First-principles data

Q: What does PBEsol give for charge-compensated Sc-doped tetragonal HfO2 (P42/nmc) with Sc on 6.25% of cation sites and vacancies on 1.56% of O sites (polar-phase (111) in-plane lattice, ε∥ = -1%, this phase in its lowest-energy epitaxial orientation, single quasirandom Hf30Sc2O63 supercell) (remark: not checked against measurements; the tetragonal cell is distorted, and is tetragonal only on average)?
A: The theoretical band-gap energy (counting any defect levels) is 4.18 eV.

Task: estimate the PBEsol on rescaled r2SCAN geometries result for a free-standing (100) slab, 1.71 nm thick, of metallic rhodium in Fm-3m, #225 (9-layer slab at 300 K, current in the [011] direction) (remark: not checked against measurements).
Answer: Sharvin conductance per unit width with EF shifted by -0.2 eV 39.8 G₀/nm, Sharvin conductance per unit width with EF shifted by -0.1 eV 37.9 G₀/nm, Sharvin conductance per unit width with EF shifted by +0.1 eV 41.6 G₀/nm and Sharvin conductance per unit width with EF shifted by +0.2 eV 40.9 G₀/nm

Task: estimate the r2SCAN-D4//ωB97X-D3(BJ) result for gaseous dmae (name: 2-dimethylaminoethoxyl radical) (remark: not checked against measurements).
Answer: vertical ionization potential 8.02 eV, AIE (cation rearranges) 5.23 eV, vertical EA 1.24 eV and first VDE of the corresponding monoanion 1.85 eV

Q: What does HSE06 on r2SCAN geometries give for an O atom (bonded to 2 In and 2 Zn at 1.90 to 2.28 Å) (the lower in coupling of 2 such) in a-InGaZnO4 (cooling rate 270 K/ps) (sample 6, generated by quenching, no defect introduced) (remark: such values missed their lab check; a learned potential made the glass)?
A: The ¹⁷O quadrupolar coupling constant C_Q is -4.08 MHz.

Q: What does rev-vdW-DF2 give for intralayer interstitial Te in free-standing monolayer WTe2 (2H phase) (remark: the same atoms are lower as another defect; such values missed their lab check)?
A: The (+1/0) charge transition level above the VBM is 0.44 eV, the (+1/0) charge transition level below the CBM is 0.65 eV, the ε(+1/0) vs. vacuum is -4.45 eV, the (0/−1) charge transition level above the VBM is 1.06 eV, the (0/−1) charge transition level below the CBM is 0.04 eV and the ε(0/-1) vs. vacuum is -3.84 eV.

Task: estimate the rev-vdW-DF2 with HSE06 band edges result for a bismuth dopant on an aluminum site in zinc-blende aluminium arsenide (using elemental reference phases for the atomic chemical potentials) (remark: not checked against measurements).
Answer: formation energy ΔEf with the Fermi level at the center of the bandgap 2.59 eV and q minimizing the formation energy E_f(q) at EF = Eg/2 above the VBM 0.00 e

Q: What does B2GP-PLYP-D3(BJ)//ωB97X-D3(BJ) give for dissociative electron attachment to gas-phase SiF3O yielding SiOF2⁻ + F (remark: not checked against measurements)?
A: The minimum energy thermochemically required for the reaction at 0 K is 2.61 eV.

Q: What does r²SCAN give for interstitial C at the Σ3 (111)[1-10] symmetric tilt grain boundary in bcc W (one C atom per 0.17 nm² of boundary, pulled along its normal at 0 K with the lateral lattice held, 30-site bicrystal 4.5 Å across at its narrowest with boundaries 14 Å apart) (remark: not checked against measurements; a rearranged structure's, as it gave way in part first, so it may depend much on the loading steps; usually a few % past an instability)?
A: The ideal tensile strength (ITS, max. normal stress) is 47.2 GPa.

Q: What does LAK on r2SCAN geometries give for a Ga atom (bonded to 4 O; to 5 O without the defect; 3.98 Å from the defect) at interstitial H (charge -1; as H on metal; nearest metals Zn at 1.7 Å, Zn at 1.9 Å, Zn at 2.3 Å, Zn at 2.8 Å and Zn at 3.0 Å) in amorphous gallium zinc oxide with an atomic Ga:Zn ratio of 1:1 (remark: such values missed their lab check; a learned potential made the glass; usually not the lowest form at this charge; includes a lasting rearrangement of the glass)?
A: The quadrupole interaction constant C_Q of the ⁷¹Ga nucleus is -24.2 MHz.

Q: What does DD-RSH-CAM give for a rhenium dopant on a tungsten site in 2H-tungsten(IV) selenide in P63/mmc, #194 (remark: spin-orbit coupling matters here, and is left out; less sure for a partly filled d or f shell)?
A: The (+1/0) charge transition level above the VBM is 1.02 eV and the (+1/0) charge transition level below the CBM is 0.49 eV.

Task: estimate the r²SCAN result for an N dangling bond (backed by two Si) near the interface of SiO2 on Si3N4 (model 2) (depth in a-Si3N4 = 1.2 Å, relative to interface 2) (remark: one site in one model; the same calculation in HSE06 missed its lab check).
Answer: trap energy ET − EV for the 0/-1 transition, with respect to the a-Si3N4 valence band 1.01 eV

Q: What does r2SCAN+rVV10 give for a top Si atom (originally bonded to 3 O and 1 F) carrying 1 H (the surface has 1 F fewer) on amorphous SiO2 with 4.1×10¹⁴ F atoms/cm² (A = 1.45 nm² per surface cell) (remark: one patch of a glass that a learned potential made)?
A: The Bader charge q of the silicon atom is 3.24 e, the outward relaxation of the Si atom is 0.03 Å, the smallest bond length linking the silicon atom to the surface is 1.62 Å and the number of bonds still linking the Si atom to the surface is 3.

Task: estimate the HSE06 on r2SCAN geometries result for a Ga atom (bonded to 4 O at 1.81 to 1.90 Å) (the higher in coupling of 2 such) in amorphous indium gallium oxide with an atomic In:Ga ratio of 3:1 (sample 2, generated by quenching, no defect introduced) (remark: such values missed their lab check; a learned potential made the glass).
Answer: quadrupole interaction constant C_Q of the ⁷¹Ga nucleus 16.5 MHz

Q: What does r2SCAN-D4//ωB97X-D3(BJ) give for gaseous TiF(NMe2) (name: (dimethylamido)fluorotitanium) (remark: not checked against measurements)?
A: The vertical ionization potential is 6.67 eV, the adiabatic ionization potential is 6.55 eV, the vertical EA is 0.37 eV, the EA_adiab is 0.42 eV and the first VDE of the corresponding monoanion is 0.49 eV.

Task: estimate the ωB97M-V//ωB97X-D3(BJ) result for the CH3CFCH3⁺ + F + 2e⁻ channel in electron ionization of gaseous CH3CF2CH3 (parent molecule: 2,2-difluoropropane).
Answer: minimum energy thermochemically required for the reaction at 0 K 12.21 eV

Task: estimate the optB88-vdW//rev-vdW-DF2 result for Ni(CH3N(CH2)CH2CH2N(CH3)CH3)/NiAl(110) (Al/Ni termination) (remark: the same calculation in rev-vdW-DF2 missed its lab check).
Answer: formation energy w.r.t. Ni(s) + CH4(g) + NH3(g) + H2(g) 5.25 eV

Task: estimate the RPBE//rev-vdW-DF2 result for SiH3CH2CHCH2* → CH2CHCH2* + SiH3* on Si-terminated CoSi2(111) (remark: the reactant is unbound in this method, so this means little).
Answer: forward barrier Ea,fwd, referenced to the adsorbed reactant 1.42 eV

Task: estimate the r2SCAN+rVV10 result for the reaction RuO4 → RuO3* + O* on O-precovered Mo(110) (θ = 0.5 ML, threefold hollows, 2×1 structure) (slab cell with a surface area of 1.12 nm²) (remark: this method missed its lab check on barriers; a higher saddle may lie on the way; includes a rearrangement of the surface; other bonds change too; the adsorbed molecule has a nearly broken bond).
Answer: barrier height measured from the adsorbed state 0.41 eV

Task: estimate the r2SCAN + T-matrix and Boltzmann transport result for interstitial oxygen in 3C-carborundum (electrically neutral) (remark: this method missed its lab check; rough, as an atom is too loosely held to be harmonic).
Answer: defect concentration giving ΔκL/κL,0 = −10% at room temperature 7.1e+18 cm^-3 and defect concentration giving ΔκL/κL,0 = −50% at room temperature 1.1e+20 cm^-3

Q: What does binary-encounter-Bethe (BEB) theory on Hartree-Fock orbitals with an ωB97M-V threshold give for gaseous WCl2Br2 (name: dibromodichlorotungsten) (remark: not checked against measurements; Hartree-Fock's electronic state may differ from DFT's)?
A: The total electron-impact ionization cross section at 70 eV is 17.7 Å², the total electron-impact ionization cross section at 100 eV is 16.9 Å², the total electron-impact ionization cross section at 200 eV is 13.0 Å², the total electron-impact ionization cross section at 500 eV is 7.48 Å² and the total electron-impact ionization cross section at 1000 eV is 4.49 Å².

Q: What does HSE06 on r2SCAN geometries give for an O atom (neighbours Ga at 1.88 Å (which has 3 O), In at 2.12 Å (6 O), In at 2.17 Å (6 O); 3.1 Å from the defect) at an O vacancy (charge 0; the missing O was bonded to 1 In and 2 Ga; nearest metals Ga at 1.5 Å, Ga at 1.6 Å, In at 2.3 Å, In at 3.5 Å and Ga at 3.6 Å) in amorphous indium gallium oxide with an atomic In:Ga ratio of 1:1 (remark: such values missed their lab check; a learned potential made the glass; includes a lasting rearrangement of the glass)?
A: The ¹⁷O quadrupolar coupling constant C_Q is 5.30 MHz and the electric field gradient asymmetry parameter is 0.72.

Task: estimate the r2SCAN on HSE06 geometries result for substitutional chlorine in cubic diamond (carbon) (charge -1, spin 1, about C2v symmetry, nucleus: Cl with 4 C at 1.73 to 2.08 Å, part of the defect, 2.08 Å from the atom with the most spin) (remark: the isotropic part lacks core polarization; in a test radical the isotropic part was over 25% off the all-electron value).
Answer: isotropic hyperfine parameter A_iso of chlorine-35 250 MHz and ³⁵Cl dipolar hyperfine constant T (A∥ = a_iso + 2T) -16.1 MHz

Q: What does HSE06-D3(BJ)//r2SCAN+rVV10 give for the etch step H(g) → H (on its neighbour Ge), with the surface's Ge-Ge parted (the first reaction of H• near the Ge-Ge back bond of (*Ge)2(*SiH)GeH) on Si0.5Ge0.5(100)-(2×1) slab with every dimer atom bonded to a single H (A = 1.22 nm² per surface cell) (remark: not checked against measurements; one random arrangement of the alloy)?
A: The energy change from the separated reactants to the product is -0.94 eV.

Q: What does rev-vdW-DF2 give for adsorbed Mo(HF)(NH)F4 on β-phase Mo2N(001) with a mixed Mo–N termination (remark: a bond is so stretched that an adsorbate may be little more than its pieces; some starts fell apart, so it may be short-lived)?
A: The shortest adsorbate-to-substrate Mo–N bond distance is 2.09 Å, the shortest bond from adsorbate Mo to surface Mo is 2.88 Å, the shortest adsorbate-to-substrate F–Mo bond distance is 2.07 Å, the shortest adsorbate-to-substrate N–Mo bond distance is 2.09 Å, the fluorine–hydrogen bond length in the adsorbate is 0.96 Å and the longest Mo–F bond in the adsorbed species is 2.13 Å.